DFT results

According to r2SCAN+rVV10, TlAtBr2 (space group R-3m) has an unsigned quadrupole coupling constant (QCC) of Br of 282 MHz and a highest nuclear quadrupole resonance frequency of bromine of 141 MHz. At the r2SCAN+rVV10 shifted to the HSE06 gap level, rhombohedral Sb2Se3 (space group R-3m) shows a no(589 nm) of 5.74 and a refractive index along the c axis at 589 nm of 5.36. In experiments on Sb2Se3 (Pnma), the refractive index is 4.939 (at 800 nm, crystalline state, ellipsometry). In experiments on Sb2Se3 (amorphous), the refractive index is 3.66 (at 800 nm, ellipsometry). According to r2SCAN+U, Zn2MnNbO6 (space group P1) has an elastic constant C24 of 23.9 GPa, an elastic constant C25 of -5.8 GPa, an elastic constant C26 of 14.0 GPa, an elastic constant C34 of 22.9 GPa, an elastic constant C35 of -14.6 GPa and an elastic constant C36 of 2.7 GPa. At the r2SCAN level, Sc₂Hf₂N₃ (space group C2/m, no. 12) shows an interband contribution to ε2 at 0.5 eV of 44, an interband contribution to ε2 at 0.75 eV of 31, an interband contribution to ε2 at 1 eV of 21, an interband contribution to ε2 at 1.25 eV of 16, an interband contribution to ε2 at 1.5 eV of 15 and an interband contribution to ε2 at 2 eV of 16. At the r2SCAN level, YScCu2 (space group P4/mmm) shows an electronic density of states at the Fermi level N(EF) of 0.60 per eV per atom. At the r2SCAN level, Co₄Pt₅ (space group I4/mmm, no. 139) shows a Fermi-level DOS including spin-orbit effects of 0.76 per eV per atom and an E_coh (SOC) of 5.00 eV per atom. At the r2SCAN+SOC level, C6H13O3P (space group P21/m) shows a VB spin splitting of 0.00 meV, a VB spin-splitting coefficient α of 0.00 eV Å, a spin-orbit-induced spin splitting in the conduction band of 0.00 meV and a conduction-band spin-splitting coefficient α of 0.00 eV Å. According to r2SCAN, Y3Au7Al4 (space group C2/m) has an average atomic basin volume of yttrium from Bader analysis of 15.6 Å3, an average atomic basin volume of gold from Bader analysis of 27.1 Å3 and an average atomic basin volume of aluminum from Bader analysis of 8.9 Å3. According to r2SCAN+rVV10, K₃Pt₂S₄ (space group Cmcm, no. 63) has a 3p-projected electron count per K site in the occupied bands of 6.0, an occupied K 3p band centre relative to EF of -13.80 eV, a 5d-projected electron count per Pt site in the occupied bands of 8.5, an occupied Pt 5d band centre relative to EF of -2.95 eV, a 3p-projected electron count per S site in the occupied bands of 4.8 and an occupied S 3p band centre relative to EF of -2.90 eV. According to r2SCAN, TiRhAs (space group Pnma, no. 62) has a mean Bader charge on titanium atoms of 1.45 e, a mean Bader charge on rhodium atoms of -0.66 e and a mean Bader charge on arsenic atoms of -0.80 e. At the r2SCAN level, Pt₂GaCrO₈ (space group Cmmm, no. 65) shows a 5d-projected electron count per Pt site in the occupied bands of 7.4, an occupied Pt 5d band centre relative to EF of -4.55 eV, a 4s-projected electron count per Ga site in the occupied bands of 0.5, an occupied Ga 4s band centre relative to EF of -6.92 eV, a 4p-projected electron count per Ga site in the occupied bands of 0.7 and an occupied Ga 4p band centre relative to EF of -5.15 eV. According to r2SCAN+rVV10, K₃Pm₂AcSe₆ (space group C2/m, no. 12) has an electron effective mass along [010] of 0.48 m_e, a conduction-band effective mass 8° off the bc-plane normal of 0.52 m_e and an electron effective mass me* at 8° from c of 0.71 m_e. At the r2SCAN+U level, CsAlVF₆ (space group Imma, no. 74) shows an electron density-of-states effective mass of 0.31 m_e, an electron effective density of states (Nc) at 300 K of 4.4e+18 cm^-3, an energy difference from the first conduction band to the next with the same spin of 0.98 eV, an energy offset to the CBM of the other spin channel of 0.23 eV, an effective mass (holes) of 7.2 m_e and a density of states effective mass of holes of 7.4 m_e. At the r2SCAN level, Hg₂Te₂O₇ (space group C2/c, no. 15) shows an energy separation ΔE to the next valence band of 0.00 eV. According to r2SCAN, Ti2Co4GaGe (space group R-3m) has a d ln μ/d ln V of the magnetic moment μ of 1.71 and a B of 194 GPa. At the r2SCAN+U level, NiFe(PO₄)₂ (space group R3, no. 146) shows an electron density-of-states effective mass of 5.5 m_e, an electron effective density of states (Nc) at 300 K of 3.3e+20 cm^-3, an energy difference from the first conduction band to the next with the same spin of 0.11 eV, a density of states effective mass of holes of 20 m_e, a valence band effective density of states Nv at 300 K of 2.2e+21 cm^-3 and a ΔE to next VB (same spin) of 0.00 eV.